## Cu2Cd0.667Zn0.333GeSe4 (space group I-42m), random alloy
r2SCAN results
formation energy: -0.42 eV per atom

## monoclinic KHICl (space group No. 6)
r2SCAN+rVV10 results
formation energy: -1.12 eV per atom

## rhombohedral Sr3Cr2O8 (space group No. 166)
r2SCAN results
formation energy: -2.71 eV per atom

## orthorhombic Mg3MoN4 (space group No. 31)
r2SCAN results
formation energy: -1.00 eV per atom

## LuV0.5Co0.5O3 (space group Pnma), random alloy
r2SCAN+U results
formation energy: -2.95 eV per atom

## ZrS0.519Te1.481 (space group No. 164), random substitutional alloy
r2SCAN+rVV10 results
formation energy: -1.23 eV per atom

## BaTi0.381Zr0.619O3 (space group No. 221), random substitutional alloy
r2SCAN results
formation energy: -3.52 eV per atom

## triclinic Ra(PF6)2 (space group No. 1)
r2SCAN+rVV10 results
formation energy: -3.17 eV per atom

## orthorhombic Ba2SrGa (space group No. 63)
r2SCAN+rVV10 results
formation energy: -0.24 eV per atom

## Zr3Ge0.75As0.25 (space group No. 86), random substitutional alloy
r2SCAN results
formation energy: -0.66 eV per atom

## orthorhombic CaAlO(BO3) (space group No. 37)
r2SCAN results
formation energy: -3.14 eV per atom

## monoclinic GdY15O24 (space group No. 5)
r2SCAN results
formation energy: -3.86 eV per atom

## Mn0.062Mg0.938Te (space group No. 186), random substitutional alloy
r2SCAN+rVV10 results
formation energy: -1.00 eV per atom

## Ba0.767Y0.233Si (space group No. 63), random substitutional alloy
r2SCAN results
formation energy: -0.52 eV per atom

## Ca2Ge0.875Si0.125O4 (space group No. 62), random substitutional alloy
r2SCAN results
formation energy: -2.87 eV per atom

## tetragonal Ag2BeGeS4 (space group No. 82)
r2SCAN results
formation energy: -0.53 eV per atom